crystal; symmetry; system; method; remark; result
Ba3SrCo4O12; Pm; Fe substituting for Co (site 1 of 4), 12.5% Fe; DFT-LDA; -; "electronic DOS in a window of about ±0.4 eV centered on the Fermi energy 0.432 states/eV per atom; spin polarization near the Fermi level -60.22 %; net spin magnetization integrated over the cell 8.818 μB; largest local magnetic moment (spin contribution) 1.859 μB"
ZrMoN2; P-6m2; O substituting for N, 1 in 18; DFT (PBEsol); -; electronic DOS in a window of about ±0.4 eV centered on the Fermi energy 0.521 states/eV per atom
WNbS₃Se; P3m1; As_S defect (site 3 of 3), doped with 16.7% arsenic; optB88-vdW; doubtful; electronic DOS in a window of about ±0.4 eV centered on the Fermi energy 0.583 states/eV per atom
PtGe₂; Pnnm; Pt_Ge⁰ defect, supercell of 24 atoms; vdW-DF-cx; -; electronic DOS in a window of about ±0.4 eV centered on the Fermi energy 0.418 states/eV per atom
AuCdSb; F-43m; neutral Cd interstitial, 24-atom cell; DFT-LDA; doubtful: the average over energy may be far from the value at the Fermi level itself, and can even change the other way; electronic DOS in a window of about ±0.4 eV centered on the Fermi energy 0.336 states/eV per atom
Pd₂Si; P31m; Pd_Si⁰ defect (site 2 of 2), supercell of 27 atoms; r2SCAN meta-GGA; -; electronic DOS in a window of about ±0.4 eV centered on the Fermi energy 0.377 states/eV per atom
PdSi; P2₁3; Ga_Si defect, 1 out of 16; DFT (PBE); -; electronic DOS in a window of about ±0.4 eV centered on the Fermi energy 0.380 states/eV per atom
TiBe₁₂; C2/m; V_Be⁰ defect (12-fold site), supercell of 26 atoms; DFT (PBEsol); -; electronic DOS in a window of about ±0.4 eV centered on the Fermi energy 0.226 states/eV per atom
Hf5CN4; R-3m; neutral O interstitial, 30-atom cell; TPSS; -; electronic DOS in a window of about ±0.4 eV centered on the Fermi energy 0.225 states/eV per atom
InPd₂La; P6₃/mmc; -; DFT-LDA; -; electronic DOS in a window of about ±0.4 eV centered on the Fermi energy 0.528 states/eV per atom
HfTiN2; P2/m; neutral N vacancy (site 1 of 4), 24-atom cell; r2SCAN+rVV10; -; electronic DOS in a window of about ±0.4 eV centered on the Fermi energy 0.418 states/eV per atom
SnInAg₅Sb; Pmm2; Sn_In⁰ defect, supercell of 32 atoms; DFT (PBEsol); -; electronic DOS in a window of about ±0.4 eV centered on the Fermi energy 0.322 states/eV per atom
In2NP; R3m; S substituting for N, 1 in 7; r2SCAN meta-GGA; -; electronic DOS in a window of about ±0.4 eV centered on the Fermi energy 0.076 states/eV per atom
Hf2ZrC3; Immm; S substituting for C (site 2 of 2), 1 in 15; DFT (PBE); -; electronic DOS in a window of about ±0.4 eV centered on the Fermi energy 0.161 states/eV per atom
Ni₃IrTi₄Si₄; Pm; V_Ti⁰ defect (next to 2 Ir, 4 Ni and 5 Si), supercell of 24 atoms; DFT-LDA; -; electronic DOS in a window of about ±0.4 eV centered on the Fermi energy 0.710 states/eV per atom
YTaMo2W2; Imm2; -; DFT (PBEsol); -; "electronic DOS in a window of about ±0.4 eV centered on the Fermi energy 0.539 states/eV per atom; ΔE_mix vs. F4̄3m YTaW₄ and F4̄3m YTaMo₄ 2.861 meV per atom"
ordered V₂CoNiSi₀.₅Ge₁.₅; Fmm2; -; r2SCAN meta-GGA; doubtful; "electronic DOS in a window of about ±0.4 eV centered on the Fermi energy 0.498 states/eV per atom; spin polarization near the Fermi level 81.23 %"
Sn5C4Ge; Cm; neutral Sn vacancy (site 5 of 5), 30-atom cell; DFT-LDA; -; electronic DOS in a window of about ±0.4 eV centered on the Fermi energy 0.256 states/eV per atom
Ti3Rh5; Pbam; Pd substituting for Rh (next to 6 Rh and 6 Ti), 10% Pd; r2SCAN meta-GGA; doubtful: the average over energy may be far from the value at the Fermi level itself, and can even change the other way; electronic DOS in a window of about ±0.4 eV centered on the Fermi energy 0.485 states/eV per atom
MoAs; P6₃/mmc; V_Mo⁰ defect (site 1 of 2), supercell of 32 atoms; DFT-LDA; -; electronic DOS in a window of about ±0.4 eV centered on the Fermi energy 0.518 states/eV per atom
ZrHf₂CN₂; I4/mmm; Ti_Zr defect, 1 out of 5; DFT (PBEsol); -; electronic DOS in a window of about ±0.4 eV centered on the Fermi energy 0.234 states/eV per atom
Sn₄Ag₃Au₂Ni₃; P2/m; -; PW91; -; electronic DOS in a window of about ±0.4 eV centered on the Fermi energy 0.403 states/eV per atom
ordered Zr₀.₇₅Ti₀.₂₅C; Pm3̄m; V_Ti⁰ defect, supercell of 32 atoms; rSCAN; -; electronic DOS in a window of about ±0.4 eV centered on the Fermi energy 0.283 states/eV per atom
NbSeTe; P3m1; Seᵢ⁰ defect, supercell of 36 atoms; rev-vdW-DF2; -; electronic DOS in a window of about ±0.4 eV centered on the Fermi energy 0.594 states/eV per atom
ordered Ba₀.₅Sr₀.₅Pb₃; Fm3̄m; -; LAK; -; electronic DOS in a window of about ±0.4 eV centered on the Fermi energy 0.418 states/eV per atom
GeSb₂Te₄; R3̄m; Te_Sb⁰ defect, supercell of 28 atoms; DFT-LDA; -; electronic DOS in a window of about ±0.4 eV centered on the Fermi energy 0.446 states/eV per atom
Si₇C; C2/m; V_Si⁰ defect (site 5 of 7), supercell of 32 atoms; DFT (PBEsol); -; electronic DOS in a window of about ±0.4 eV centered on the Fermi energy 0.168 states/eV per atom
Pd₂LaSb₂; P4/nmm; -; r2SCAN meta-GGA; -; electronic DOS in a window of about ±0.4 eV centered on the Fermi energy 0.386 states/eV per atom
Pd5GaAs; P4/mmm; -; DFT (PBEsol); -; electronic DOS in a window of about ±0.4 eV centered on the Fermi energy 0.188 states/eV per atom
BaTaO3; Pm-3m; Sr substituting for Ba, 1 in 8; DFT (PBEsol); doubtful; electronic DOS in a window of about ±0.4 eV centered on the Fermi energy 0.258 states/eV per atom
YSe; I4/mmm; V_Y⁰ defect, 32-atom simulation cell, -2% equibiaxial strain parallel to (001); DFT (PBEsol); -; electronic DOS in a window of about ±0.4 eV centered on the Fermi energy 0.422 states/eV per atom
AlY₂Si₂; C2/m; -; r2SCAN meta-GGA; -; electronic DOS in a window of about ±0.4 eV centered on the Fermi energy 0.395 states/eV per atom